| formula | symmetry | case | method | remark | result |
|---|---|---|---|---|---|
| Ti₂IrTe₆ | C2/m | - | r2SCAN+rVV10 | - | calculated 1L band gap 0.00 eV |
| ordered LiBaSb₀.₅As₀.₅ | P6̄m2 | arsenic monovacancy, in the growth that favours it most | r2SCAN+rVV10 with HSE06 band edges | - | midgap formation energy 0.42 eV |
| Na2Ca3Si6O16 | P-1 | La on Ca's site, site 2i at 0.4 0.65 0.98, in the growth that favours it most | r2SCAN with HSE06 band edges | further charges may be stable | formation energy (charge +1, Fermi level at VBM) -3.88 eV |
| W(Te₁₋ₓSeₓ)₂ (x = 0.25) | P6₃/mmc | randomly substituted solid solution | HSE06 | - | calculated E_gap with SO coupling 1.13 eV; calculated smallest valence-to-conduction band separation at the same k-point 1.48 eV; calculated Eg bowing factor 0.23 eV |
| LaFeAsO | P4/nmm | (113) surface, ending in half a plane of Fe2As2 over La, 2 O, La, Fe2As2 and La, from the bulk band edges | r²SCAN | - | IP 3.53 eV |
| La5AgZn4 | P4/mmm | (100) surface, ending in 3 Zn (out of AgZn4) over 5 La | r²SCAN | - | WF 3.77 eV |
| CsAuO | I4/mmm | neutral O vacancy, O-rich | r2SCAN+rVV10 | - | formation energy without structural relaxation 3.35 eV; ΔM_net 0.0 μB |
| zincblende zinc monosulfide | F4̄3m | complex formed by a zinc monovacancy and a silver dopant on a zinc site | HSE06 | the host may rearrange around Ag_Zn–v_Zn(0); Ag_Zn–v_Zn can rearrange into a lower defect | binding energy of the complex (energy released on pairing) for neutral pair from neutral constituents 0.58 eV |
| zircon (ZrSiO₄) | - | interstitial silicon, in the growth that favours it most | r2SCAN with HSE06 band edges | - | formation energy (charge -2, Fermi level at VBM) 18.23 eV; formation energy (charge -3, Fermi level at VBM) 24.32 eV; formation energy (charge -4, Fermi level at VBM) 30.10 eV |
| ordered Hg₀.₅Cd₀.₅Te | P4̄m2 | tellurium antisite on the mercury site | r2SCAN+rVV10 with HSE06 band edges | further charges may be stable | zero-phonon energy for electron capture at a centre of charge +1 0.42 eV; relaxation energy for electron capture in charge state +1 0.41 eV; mean phonon energy of the q → q − 1 electron-capture transition with q = +1 12 meV; lower limit of the Huang-Rhys parameter for electron capture at q = +1 33.5; classical barrier for nonradiative electron capture in the +1 charge state 0.00 eV |
| ZnGeAsP | Cc | (010) facet, top layer ZnGeAsP, then ZnGeAsP | r²SCAN | - | calculated electronic band gap of the surface 0.61 eV |
| Sc₆SiS₅ | C2/m | (101̄) facet, top layer Sc₆SiS₅, then Sc₆SiS₅ | r²SCAN | - | specific surface energy 0.69 J/m² |
| NiTa2O6 | P42/mnm | - | r2SCAN+U | - | E_form -2.79 eV per atom |
| BaMnC | P4/nmm | - | r2SCAN+rVV10 | - | monolayer total magnetic moment 1.39 μB per formula unit; vertical distance between the top and bottom atoms of a layer 5.61 Å; strain ε of the layer when freed from the bulk -0.2 %; bulk interlayer spacing 9.76 Å; shortest interatomic distance between layers 4.81 Å |
| monoclinic hafnium(IV) oxide | P2₁/c | complex formed by an oxygen monovacancy and a lutetium dopant on a hafnium site | r²SCAN | - | (0/+) donor level above the valence band 3.11 eV; (-/0) acceptor level above the valence band 3.78 eV; (2-/-) double acceptor level above the valence band 4.74 eV |
| Tl₃BiCl₆ | P4₂/m | (101) facet, top layer half a layer of Tl, then Cl and Tl | r2SCAN+rVV10 | - | specific surface energy 0.22 J/m² |